Relaxed structures from a DFT study of SiH3Cl adsorbed on Si-terminated CoSi2(111) precovered with 1.3 iPr-amd per nm²

They can include metastable forms and reference structures, such as a clean host or a free molecule. Learned potentials proposed many of the starting structures, and made any amorphous part.

A slab (C16ClCo48H37N4Si97), relaxed in rev-vdW-DF2 with the first 72 atoms held:
203
Lattice="13.1029 0 0 -6.5515 11.3475 0 0 0 30" pbc="T T F"
Si 4.368 0 6
Si 10.919 0 6
Si 1.092 1.891 6
Si 7.643 1.891 6
Si -2.184 3.783 6
Si 4.368 3.783 6
Si 1.092 5.674 6
Si 7.643 5.674 6
Si -2.184 7.565 6
Si 4.368 7.565 6
Si -5.46 9.456 6
Si 1.092 9.456 6
Co 2.184 0 6.772
Co 8.735 0 6.772
Co -1.092 1.891 6.772
Co 5.46 1.891 6.772
Co 2.184 3.783 6.772
Co 8.735 3.783 6.772
Co -1.092 5.674 6.772
Co 5.459 5.674 6.772
Co -4.368 7.565 6.772
Co 2.184 7.565 6.772
Co -1.092 9.456 6.772
Co 5.459 9.456 6.772
Si 0 0 7.544
Si 6.551 0 7.544
Si 3.276 1.891 7.544
Si 9.827 1.891 7.544
Si 0 3.783 7.544
Si 6.551 3.783 7.544
Si -3.276 5.674 7.544
Si 3.276 5.674 7.544
Si 0 7.565 7.544
Si 6.551 7.565 7.544
Si -3.276 9.456 7.544
Si 3.276 9.456 7.544
Si 2.184 0 9.088
Si 8.735 0 9.088
Si -1.092 1.891 9.088
Si 5.46 1.891 9.088
Si 2.184 3.783 9.088
Si 8.735 3.783 9.088
Si -1.092 5.674 9.088
Si 5.459 5.674 9.088
Si -4.368 7.565 9.088
Si 2.184 7.565 9.088
Si -1.092 9.456 9.088
Si 5.459 9.456 9.088
Co 0 0 9.861
Co 6.551 0 9.861
Co 3.276 1.891 9.861
Co 9.827 1.891 9.861
Co 0 3.783 9.861
Co 6.551 3.783 9.861
Co -3.276 5.674 9.861
Co 3.276 5.674 9.861
Co 0 7.565 9.861
Co 6.551 7.565 9.861
Co -3.276 9.456 9.861
Co 3.276 9.456 9.861
Si 4.368 0 10.633
Si 10.919 0 10.633
Si 1.092 1.891 10.633
Si 7.643 1.891 10.633
Si -2.184 3.783 10.633
Si 4.368 3.783 10.633
Si 1.092 5.674 10.633
Si 7.643 5.674 10.633
Si -2.184 7.565 10.633
Si 4.368 7.565 10.633
Si -5.46 9.456 10.633
Si 1.092 9.456 10.633
Si 6.541 0.009 12.178
Si 3.282 1.898 12.181
Si 9.817 1.878 12.191
Si 0.003 3.781 12.181
Si 6.548 3.777 12.183
Si -3.271 5.665 12.179
Si 3.295 5.679 12.189
Si 0.004 7.558 12.18
Si 6.549 7.576 12.177
Si -3.288 9.476 12.189
Si 3.28 9.458 12.184
Si 6.544 11.346 12.182
Co 1.096 1.889 12.923
Co 10.925 3.769 12.93
Co 1.103 5.667 12.931
Co 7.639 5.677 12.917
Co -2.184 7.564 12.921
Co 1.089 9.461 12.916
Co 4.367 0.027 12.97
Co 7.625 1.891 12.955
Co 4.38 3.782 12.956
Co 4.379 7.584 12.957
Co 7.621 9.47 12.973
Co 4.367 11.336 12.956
Si 2.182 0.008 13.728
Si 12.014 1.877 13.716
Si 2.196 3.776 13.718
Si 8.741 3.779 13.69
Si -1.086 5.665 13.704
Si 5.469 5.687 13.718
Si -4.37 7.573 13.663
Si 2.186 7.562 13.691
Si -1.099 9.463 13.666
Si 2.172 11.344 13.711
Si 5.461 1.902 13.791
Si 5.452 9.461 13.796
Si 1.081 1.906 15.208
Si -2.147 3.753 15.24
Si 1.1 5.629 15.242
Si 7.675 5.673 15.21
Si -2.163 7.534 15.223
Si 1.075 9.431 15.207
Si 4.377 0.031 15.286
Si 7.628 1.893 15.27
Si 4.374 3.796 15.264
Si 4.372 7.577 15.271
Si 7.611 9.458 15.289
Si 4.354 11.343 15.264
Co -4.351 7.546 15.935
Co -1.087 9.44 15.943
Co 2.18 -0.001 16.047
Co 12.025 1.844 16.034
Co 2.21 3.747 16.034
Co 8.775 3.772 15.989
Co -1.072 5.642 16.018
Co 5.486 5.701 16.025
Co 2.17 7.526 15.988
Co 2.148 11.338 16.015
Co 5.472 1.936 16.178
Co 5.414 9.461 16.188
Si 6.64 3.87 16.608
Si -3.257 5.669 16.646
Si -0.007 7.556 16.645
Si -3.266 9.436 16.604
Si 3.154 9.425 16.602
Si 9.825 1.881 16.675
Si 0.016 3.748 16.699
Si 3.285 5.67 16.683
Si 6.574 7.566 16.719
Si -0.004 11.338 16.715
Si 0.063 0.038 16.77
Si 3.207 1.857 16.758
N 4.584 1.84 18.074
N 5.927 10.18 18.087
H 4.66 3.902 18.233
H 4.104 11.146 18.222
N 6.952 8.101 18.494
N -0.648 11.285 18.492
H 7.488 6.142 18.703
H 0.795 9.853 18.721
C 4.872 0.673 18.826
C 6.788 9.352 18.849
H 1.082 5.788 18.935
C 4.626 3.079 18.966
C 4.825 10.768 18.966
H -3.514 7.636 19.058
H -1.459 8.706 19.116
H 6.798 2.892 19.17
H 3.903 8.793 19.156
H -0.696 1.324 19.288
H 2.466 3.128 19.293
C 7.517 7.025 19.368
C 0.02 10.285 19.382
H -1.289 5.823 19.692
C 11.748 0.63 19.831
C 5.912 3.112 19.787
C 3.396 3.344 19.839
H -0.019 3.727 19.783
Si 0.055 5.213 19.841
C -4.135 7.173 19.837
C 4.143 9.671 19.778
H 3.025 0.871 19.875
C -0.811 9.113 19.904
H -2.822 10.591 19.899
H -5.499 11.028 19.873
C 3.959 0.312 19.958
H 10.819 1.184 20.046
H 9.37 6.164 20.017
C -5.628 9.954 20.037
H 7.965 0.449 20.111
H 3.381 4.42 20.082
H 6.035 4.116 20.213
H 5.539 6.565 20.163
H -0.11 8.32 20.207
H -4.647 9.498 20.179
H 3.203 10.061 20.187
C 6.556 6.769 20.529
C 0.729 11.034 20.512
H 5.882 2.399 20.625
H 4.758 9.337 20.628
H 12.201 0.362 20.796
H 3.405 2.797 20.793
H -4.038 7.734 20.778
H -1.41 9.366 20.791
H 4.405 0.51 20.946
H 6.899 9.815 20.966
H 6.908 5.899 21.103
H 1.305 10.317 21.116
H 6.564 0.178 21.186
H 6.517 7.622 21.222
Cl 0.697 5.686 21.795

A slab (C16ClCo48H37N4Si97), relaxed in rev-vdW-DF2 with the first 72 atoms held:
203
Lattice="13.1029 0 0 -6.5515 11.3475 0 0 0 30" pbc="T T F"
Si 4.368 0 6
Si 10.919 0 6
Si 1.092 1.891 6
Si 7.643 1.891 6
Si -2.184 3.783 6
Si 4.368 3.783 6
Si 1.092 5.674 6
Si 7.643 5.674 6
Si -2.184 7.565 6
Si 4.368 7.565 6
Si -5.46 9.456 6
Si 1.092 9.456 6
Co 2.184 0 6.772
Co 8.735 0 6.772
Co -1.092 1.891 6.772
Co 5.46 1.891 6.772
Co 2.184 3.783 6.772
Co 8.735 3.783 6.772
Co -1.092 5.674 6.772
Co 5.459 5.674 6.772
Co -4.368 7.565 6.772
Co 2.184 7.565 6.772
Co -1.092 9.456 6.772
Co 5.459 9.456 6.772
Si 0 0 7.544
Si 6.551 0 7.544
Si 3.276 1.891 7.544
Si 9.827 1.891 7.544
Si 0 3.783 7.544
Si 6.551 3.783 7.544
Si -3.276 5.674 7.544
Si 3.276 5.674 7.544
Si 0 7.565 7.544
Si 6.551 7.565 7.544
Si -3.276 9.456 7.544
Si 3.276 9.456 7.544
Si 2.184 0 9.088
Si 8.735 0 9.088
Si -1.092 1.891 9.088
Si 5.46 1.891 9.088
Si 2.184 3.783 9.088
Si 8.735 3.783 9.088
Si -1.092 5.674 9.088
Si 5.459 5.674 9.088
Si -4.368 7.565 9.088
Si 2.184 7.565 9.088
Si -1.092 9.456 9.088
Si 5.459 9.456 9.088
Co 0 0 9.861
Co 6.551 0 9.861
Co 3.276 1.891 9.861
Co 9.827 1.891 9.861
Co 0 3.783 9.861
Co 6.551 3.783 9.861
Co -3.276 5.674 9.861
Co 3.276 5.674 9.861
Co 0 7.565 9.861
Co 6.551 7.565 9.861
Co -3.276 9.456 9.861
Co 3.276 9.456 9.861
Si 4.368 0 10.633
Si 10.919 0 10.633
Si 1.092 1.891 10.633
Si 7.643 1.891 10.633
Si -2.184 3.783 10.633
Si 4.368 3.783 10.633
Si 1.092 5.674 10.633
Si 7.643 5.674 10.633
Si -2.184 7.565 10.633
Si 4.368 7.565 10.633
Si -5.46 9.456 10.633
Si 1.092 9.456 10.633
Si 0.002 0.002 12.176
Si 3.292 1.916 12.185
Si 9.822 1.884 12.176
Si 0.011 3.757 12.185
Si 6.55 3.785 12.17
Si 3.279 5.679 12.175
Si 9.793 5.669 12.186
Si -0.006 7.562 12.176
Si 6.564 7.59 12.185
Si 3.286 9.427 12.185
Si -3.28 9.46 12.172
Si -0.032 11.341 12.186
Co 7.634 1.886 12.925
Co 10.918 3.779 12.917
Co 1.09 5.67 12.914
Co -2.196 7.561 12.924
Co 1.091 9.452 12.921
Co 4.364 11.336 12.915
Co 4.327 0.005 12.976
Co 1.118 1.861 12.968
Co 4.387 3.823 12.97
Co 7.6 5.68 12.977
Co 4.393 7.534 12.974
Co -5.445 9.494 12.973
Si 5.46 1.899 13.678
Si 12.009 1.88 13.684
Si 2.188 3.785 13.689
Si 8.727 3.776 13.674
Si -1.1 5.666 13.684
Si -4.369 7.573 13.684
Si 2.182 7.558 13.697
Si -1.101 9.45 13.679
Si 5.462 9.457 13.702
Si 2.177 11.338 13.69
Si 2.19 0.002 13.836
Si 5.464 5.679 13.84
Si 7.653 1.862 15.241
Si 10.921 3.761 15.22
Si 1.063 5.669 15.202
Si -2.175 7.536 15.24
Si 1.093 9.438 15.226
Si 4.336 11.332 15.206
Si 1.099 1.856 15.279
Si 4.416 3.831 15.284
Si 7.604 5.641 15.306
Si 4.371 7.535 15.287
Si -5.416 9.505 15.29
Si -2.22 11.311 15.305
Co 5.464 1.87 15.951
Co 12.012 1.871 15.979
Co 2.185 3.769 15.977
Co 8.739 3.756 15.95
Co -1.093 5.646 15.992
Co 8.739 7.547 15.96
Co 2.182 7.551 16
Co -1.094 9.428 15.958
Co 5.456 9.439 15.997
Co 2.181 11.322 15.999
Co 2.179 0 16.391
Co 5.453 5.668 16.411
Si 3.348 1.965 16.591
Si -0.004 3.777 16.634
Si 9.824 5.646 16.625
Si 3.155 5.65 16.633
Si 6.623 7.637 16.607
Si 0.001 11.315 16.638
Si 6.429 11.325 16.644
Si 9.841 1.87 16.655
Si 0.004 7.546 16.661
Si 3.266 9.457 16.683
Si 6.582 3.707 16.757
Si -3.249 9.383 16.77
H 1.079 1.834 18.239
H 4.388 7.478 18.243
N 2.21 0.134 18.428
H 7.657 2.01 18.367
N 5.476 5.755 18.454
H -2.262 7.669 18.475
N 6.622 3.754 18.567
N -3.223 9.468 18.582
C 1.484 1.263 19.088
C 4.762 6.9 19.102
C 7.295 2.604 19.227
C 6.077 4.823 19.19
C -3.754 10.557 19.181
H 5.481 1.421 19.318
H 3.273 2.513 19.255
H -2.002 5.384 19.3
H 0.455 5.663 19.346
H 2.959 5.693 19.349
H 6.552 8.136 19.304
C -2.609 8.322 19.299
H -0.571 3.415 19.35
H 8.745 7.049 19.355
H 9.153 3.702 19.46
H -0.697 9.331 19.473
H -0.654 1.292 19.562
C 2.374 2.265 19.842
Si -0.707 4.833 19.756
H 6.642 11.055 19.791
C 0.258 0.788 19.912
C 3.502 6.49 19.88
H 2.826 7.358 19.941
C 5.645 7.888 19.877
C 6.33 1.673 19.97
C 8.555 2.967 20.02
H 1.811 3.202 19.974
H 5.078 8.824 20.005
H 9.168 2.06 20.142
C -3.649 7.496 20.07
C -1.341 8.681 20.085
H 6.859 0.738 20.216
H -0.777 7.762 20.302
H -3.152 6.685 20.622
C 6.238 4.944 20.683
C -3.611 10.723 20.674
H 2.687 1.923 20.836
H -4.229 8.084 20.794
H 5.942 2.093 20.91
H 7.2 5.434 20.904
H 3.696 6.146 20.905
H 5.947 7.534 20.872
H -2.707 11.316 20.883
H 0.364 1.007 20.986
H 8.347 3.365 21.022
H -1.535 9.174 21.046
H 5.445 5.536 21.138
H -4.466 11.241 21.11
H 6.247 3.963 21.162
H -3.502 9.767 21.183
Cl -0.744 4.849 21.86

A slab (C16ClCo48H37N4Si97), relaxed in rev-vdW-DF2 with the first 72 atoms held:
203
Lattice="13.1029 0 0 -6.5515 11.3475 0 0 0 30" pbc="T T F"
Si 4.368 0 6
Si 10.919 0 6
Si 1.092 1.891 6
Si 7.643 1.891 6
Si -2.184 3.783 6
Si 4.368 3.783 6
Si 1.092 5.674 6
Si 7.643 5.674 6
Si -2.184 7.565 6
Si 4.368 7.565 6
Si -5.46 9.456 6
Si 1.092 9.456 6
Co 2.184 0 6.772
Co 8.735 0 6.772
Co -1.092 1.891 6.772
Co 5.46 1.891 6.772
Co 2.184 3.783 6.772
Co 8.735 3.783 6.772
Co -1.092 5.674 6.772
Co 5.459 5.674 6.772
Co -4.368 7.565 6.772
Co 2.184 7.565 6.772
Co -1.092 9.456 6.772
Co 5.459 9.456 6.772
Si 0 0 7.544
Si 6.551 0 7.544
Si 3.276 1.891 7.544
Si 9.827 1.891 7.544
Si 0 3.783 7.544
Si 6.551 3.783 7.544
Si -3.276 5.674 7.544
Si 3.276 5.674 7.544
Si 0 7.565 7.544
Si 6.551 7.565 7.544
Si -3.276 9.456 7.544
Si 3.276 9.456 7.544
Si 2.184 0 9.088
Si 8.735 0 9.088
Si -1.092 1.891 9.088
Si 5.46 1.891 9.088
Si 2.184 3.783 9.088
Si 8.735 3.783 9.088
Si -1.092 5.674 9.088
Si 5.459 5.674 9.088
Si -4.368 7.565 9.088
Si 2.184 7.565 9.088
Si -1.092 9.456 9.088
Si 5.459 9.456 9.088
Co 0 0 9.861
Co 6.551 0 9.861
Co 3.276 1.891 9.861
Co 9.827 1.891 9.861
Co 0 3.783 9.861
Co 6.551 3.783 9.861
Co -3.276 5.674 9.861
Co 3.276 5.674 9.861
Co 0 7.565 9.861
Co 6.551 7.565 9.861
Co -3.276 9.456 9.861
Co 3.276 9.456 9.861
Si 4.368 0 10.633
Si 10.919 0 10.633
Si 1.092 1.891 10.633
Si 7.643 1.891 10.633
Si -2.184 3.783 10.633
Si 4.368 3.783 10.633
Si 1.092 5.674 10.633
Si 7.643 5.674 10.633
Si -2.184 7.565 10.633
Si 4.368 7.565 10.633
Si -5.46 9.456 10.633
Si 1.092 9.456 10.633
Si 3.274 1.899 12.181
Si 9.824 1.885 12.176
Si 0.006 3.777 12.183
Si 6.538 3.802 12.188
Si 3.27 5.669 12.181
Si 9.82 5.676 12.183
Si -0.008 7.55 12.19
Si 6.56 7.566 12.181
Si -3.276 9.449 12.181
Si 3.271 9.45 12.181
Si -6.527 11.345 12.188
Si -0.002 11.34 12.181
Co 7.638 1.894 12.922
Co 10.915 3.776 12.91
Co 4.372 7.556 12.923
Co 1.085 9.444 12.931
Co -2.192 11.346 12.923
Co 4.373 11.343 12.921
Co 1.109 1.904 12.958
Co 4.348 3.797 12.975
Co 1.097 5.658 12.954
Co 7.648 5.693 12.959
Co -2.199 7.561 12.954
Co -5.437 9.446 12.975
Si 2.194 0.011 13.735
Si -1.085 1.884 13.685
Si 5.455 1.898 13.672
Si 8.727 3.784 13.689
Si -1.098 5.663 13.695
Si 5.466 5.687 13.735
Si 2.185 7.556 13.71
Si -1.1 9.452 13.711
Si 5.469 9.454 13.671
Si 2.179 11.339 13.697
Si 2.181 3.782 13.798
Si -4.365 7.562 13.799
Si 4.389 0.017 15.22
Si 7.643 1.866 15.226
Si 10.897 3.74 15.192
Si 4.374 7.591 15.219
Si 1.084 9.442 15.24
Si 4.347 11.333 15.226
Si 1.11 1.9 15.277
Si 4.34 3.8 15.292
Si 1.099 5.669 15.26
Si 7.645 5.691 15.278
Si -2.189 7.567 15.26
Si -5.429 9.44 15.293
Co 5.464 1.891 15.946
Co 5.459 9.459 15.945
Co 11.995 1.861 15.98
Co 8.72 3.751 15.988
Co -1.1 5.657 15.985
Co 2.191 7.54 16.024
Co -1.115 9.448 16.026
Co 2.174 11.328 16.007
Co 2.212 0.009 16.054
Co 5.457 5.701 16.053
Co 2.151 3.787 16.194
Co -4.346 7.537 16.194
Si 0.006 0.002 16.633
Si -0.109 3.745 16.603
Si 6.551 3.788 16.634
Si 9.854 5.561 16.6
Si 0 7.563 16.649
Si 9.818 1.87 16.684
Si 3.274 9.447 16.652
Si -0.005 11.34 16.654
Si 3.293 1.889 16.762
Si 3.335 5.737 16.753
Si 6.543 7.578 16.762
Si -3.247 9.537 16.758
N 2.682 4.549 18.07
N -3.952 8.372 18.072
H 0.834 5.469 18.257
H -2.235 7.227 18.256
N 3.741 2.495 18.519
N 6.842 8.272 18.519
H 4.313 0.559 18.821
C 3.618 3.768 18.805
H 4.877 7.812 18.818
C 8.008 8.796 18.807
H 6.442 2.018 18.94
H 5.093 10.385 18.937
H 10.929 3.678 19.005
C 1.584 5.101 18.978
C -2.931 7.687 18.978
H 0.699 3.114 19.199
H 8.886 5.93 19.177
H 2.534 7.049 19.277
H -1.712 9.476 19.298
C 4.375 1.485 19.424
C 5.649 8.324 19.422
H 10.622 1.325 19.749
H 5.515 4.206 19.667
H 4.351 5.536 19.73
H -3.922 10.304 19.739
H -5.652 10.662 19.668
C 5.849 1.672 19.797
H 8.719 2.893 19.807
C 0.954 3.992 19.814
C 4.459 4.456 19.835
C 1.961 6.304 19.849
C -3.585 6.582 19.802
C 5.082 9.698 19.794
C -4.915 9.866 19.839
Si 10.195 2.74 19.892
C -2.079 8.604 19.861
H 6.249 0.691 20.098
H 4.03 9.56 20.09
H 1.024 6.793 20.161
H -1.191 8.03 20.174
H 0.028 4.364 20.276
H -2.802 5.961 20.264
H 2.445 1.184 20.404
H 6.342 6.5 20.406
H 5.991 2.359 20.643
H 1.622 3.669 20.629
H 8.901 6.994 20.616
H 5.605 10.16 20.642
C 3.503 1.31 20.671
C 5.925 7.48 20.67
H 2.504 6.026 20.763
H -2.594 8.931 20.776
H 4.197 4.17 20.867
H -5.04 9.496 20.87
H 3.839 0.422 21.227
H 4.985 7.33 21.222
H 3.59 2.171 21.348
H 6.626 7.984 21.351
Cl 10.716 3.295 21.863

A slab (C16ClCo48H37N4Si97), relaxed in rev-vdW-DF2 with the first 72 atoms held:
203
Lattice="13.1029 0 0 -6.5515 11.3475 0 0 0 30" pbc="T T F"
Si 4.368 0 6
Si 10.919 0 6
Si 1.092 1.891 6
Si 7.643 1.891 6
Si -2.184 3.783 6
Si 4.368 3.783 6
Si 1.092 5.674 6
Si 7.643 5.674 6
Si -2.184 7.565 6
Si 4.368 7.565 6
Si -5.46 9.456 6
Si 1.092 9.456 6
Co 2.184 0 6.772
Co 8.735 0 6.772
Co -1.092 1.891 6.772
Co 5.46 1.891 6.772
Co 2.184 3.783 6.772
Co 8.735 3.783 6.772
Co -1.092 5.674 6.772
Co 5.459 5.674 6.772
Co -4.368 7.565 6.772
Co 2.184 7.565 6.772
Co -1.092 9.456 6.772
Co 5.459 9.456 6.772
Si 0 0 7.544
Si 6.551 0 7.544
Si 3.276 1.891 7.544
Si 9.827 1.891 7.544
Si 0 3.783 7.544
Si 6.551 3.783 7.544
Si -3.276 5.674 7.544
Si 3.276 5.674 7.544
Si 0 7.565 7.544
Si 6.551 7.565 7.544
Si -3.276 9.456 7.544
Si 3.276 9.456 7.544
Si 2.184 0 9.088
Si 8.735 0 9.088
Si -1.092 1.891 9.088
Si 5.46 1.891 9.088
Si 2.184 3.783 9.088
Si 8.735 3.783 9.088
Si -1.092 5.674 9.088
Si 5.459 5.674 9.088
Si -4.368 7.565 9.088
Si 2.184 7.565 9.088
Si -1.092 9.456 9.088
Si 5.459 9.456 9.088
Co 0 0 9.861
Co 6.551 0 9.861
Co 3.276 1.891 9.861
Co 9.827 1.891 9.861
Co 0 3.783 9.861
Co 6.551 3.783 9.861
Co -3.276 5.674 9.861
Co 3.276 5.674 9.861
Co 0 7.565 9.861
Co 6.551 7.565 9.861
Co -3.276 9.456 9.861
Co 3.276 9.456 9.861
Si 4.368 0 10.633
Si 10.919 0 10.633
Si 1.092 1.891 10.633
Si 7.643 1.891 10.633
Si -2.184 3.783 10.633
Si 4.368 3.783 10.633
Si 1.092 5.674 10.633
Si 7.643 5.674 10.633
Si -2.184 7.565 10.633
Si 4.368 7.565 10.633
Si -5.46 9.456 10.633
Si 1.092 9.456 10.633
Si 6.54 0.008 12.178
Si 3.281 1.897 12.181
Si 9.816 1.877 12.191
Si 0.002 3.78 12.181
Si 6.547 3.776 12.183
Si 3.294 5.678 12.189
Si 9.831 5.664 12.179
Si 0.003 7.558 12.18
Si 6.548 7.575 12.177
Si -3.289 9.475 12.189
Si 3.279 9.457 12.184
Si 6.543 11.345 12.182
Co 1.095 1.888 12.923
Co 10.924 3.768 12.931
Co 1.102 5.667 12.931
Co 7.638 5.676 12.917
Co -2.185 7.563 12.921
Co 1.088 9.46 12.916
Co 4.366 0.026 12.97
Co 7.625 1.89 12.955
Co 4.379 3.78 12.957
Co 4.378 7.583 12.957
Co 7.62 9.469 12.973
Co 4.366 11.335 12.956
Si 2.18 0.007 13.727
Si 12.013 1.876 13.716
Si 2.194 3.775 13.717
Si 8.74 3.778 13.69
Si -1.088 5.664 13.704
Si 5.468 5.686 13.717
Si -4.371 7.572 13.663
Si 2.185 7.561 13.691
Si -1.1 9.462 13.665
Si 2.17 11.343 13.712
Si 5.46 1.901 13.791
Si 5.45 9.461 13.796
Si 1.079 1.904 15.208
Si -2.149 3.75 15.24
Si 1.098 5.628 15.242
Si 7.673 5.671 15.21
Si -2.166 7.531 15.223
Si 1.073 9.43 15.207
Si 4.376 0.028 15.285
Si 7.627 1.891 15.27
Si 4.373 3.793 15.264
Si 4.37 7.575 15.271
Si 7.608 9.457 15.29
Si 4.352 11.342 15.264
Co -4.354 7.544 15.936
Co -1.09 9.437 15.942
Co 12.023 1.841 16.035
Co 2.208 3.746 16.033
Co 8.773 3.771 15.989
Co -1.075 5.64 16.018
Co 5.484 5.699 16.024
Co 2.168 7.524 15.988
Co -4.373 11.345 16.046
Co 2.146 11.336 16.017
Co 5.471 1.931 16.177
Co 5.411 9.461 16.189
Si 6.638 3.868 16.608
Si -3.259 5.668 16.646
Si -0.009 7.553 16.643
Si -3.269 9.433 16.603
Si 3.151 9.423 16.602
Si 9.823 1.88 16.675
Si 0.014 3.746 16.698
Si 3.283 5.668 16.683
Si 6.571 7.565 16.717
Si -0.006 11.334 16.717
Si 0.063 0.035 16.771
Si 3.204 1.857 16.755
N 4.578 1.833 18.071
N 5.922 10.176 18.092
H 4.667 3.894 18.24
H 4.106 11.156 18.217
N 6.936 8.091 18.495
N -0.664 11.271 18.49
H 7.459 6.128 18.701
H 0.765 9.825 18.721
C 4.854 0.66 18.818
H 1.073 5.785 18.939
C 6.772 9.341 18.857
C 4.629 3.067 18.968
C 4.821 10.775 18.965
H -3.538 7.611 19.071
H -1.498 8.692 19.091
H 6.799 2.865 19.168
H 3.88 8.81 19.157
H -0.683 1.323 19.286
H 2.469 3.129 19.296
C 7.49 7.009 19.369
C -0.011 10.26 19.379
H -1.301 5.809 19.686
C 11.75 0.638 19.828
C 5.915 3.085 19.788
C 3.401 3.334 19.845
H -0.024 3.718 19.78
Si 0.045 5.204 19.84
C 8.94 7.145 19.845
C 4.124 9.688 19.777
H -2.878 10.576 19.842
C 3.926 0.291 19.934
H 3.004 0.871 19.86
C -0.857 9.093 19.888
H -5.505 11.003 19.895
H 10.826 1.202 20.033
H 9.337 6.134 20.019
H 7.934 0.411 20.131
H 3.394 4.407 20.097
H 5.506 6.552 20.148
C -5.657 9.932 20.057
H 6.045 4.084 20.224
H -0.166 8.294 20.198
H -4.687 9.458 20.224
H 3.185 10.089 20.177
C 6.52 6.754 20.523
C 0.694 10.994 20.52
H 5.88 2.363 20.619
H 4.728 9.351 20.633
H 12.194 0.37 20.796
H 3.407 2.779 20.793
H -4.066 7.699 20.79
H -1.466 9.348 20.767
H 4.369 0.45 20.931
H 6.848 9.807 20.974
H 6.866 5.883 21.1
H 1.265 10.269 21.118
H 6.528 0.134 21.196
H 6.477 7.607 21.216
Cl 0.677 5.677 21.797
